Calculated properties

With r²SCAN ΔSCF, we obtain for an O atom (neighbours Ga at 1.84 Å (which has 4 O), Zn at 1.91 Å (4 O), Zn at 1.91 Å (4 O); 3.47 Å from the defect) at an O vacancy holding one H (charge -1; as H on metal; the missing O was bonded to 2 Ga and 1 Zn; nearest metals In at 2.0 Å, In at 2.1 Å, In at 2.4 Å, Ga at 2.8 Å and Ga at 3.5 Å) in glassy InGaZnO<sub>4</sub> (remark: not checked against measurements; a learned potential made the glass; it may ionize in a larger cell; metals trap two of the electrons, and in HSE06 such forms are almost never as stable as charge +1; without the cell's charged background, about 0.2 eV higher per unit of positive charge) an O 1s binding energy relative to the average for oxygen in the defect-free film of -0.46 eV.